Calculated properties

Formula & Space group & Case & Theory & Work function [eV] \\
\hline
Al$_2$NiSr & R$\bar{3}$m & (11$\bar{2}$0)-oriented surface, 12.5-Å-thick slab & r2SCAN & 3.5 \\